DFT results

| compound | space group | functional | result |
|---|---|---|---|
| Ni₂TiIn | P4/mmm | DFT (r2SCAN) | bulk resistivity times mean free path along the axis where the product is largest 24.1 ×10⁻¹⁶ Ω m² |
| GeSi₂As₄ | I4̄2m | DFT (r2SCAN) | me* (DOS) 0.29 m_e; NC (300 K) 3.8e+18 cm⁻³; ΔE to next CB 0.25 eV; mh* 0.26 m_e; density-of-states mass md* for holes 0.95 m_e; hole effective density of states (Nv) at 300 K 2.3e+19 cm⁻³ |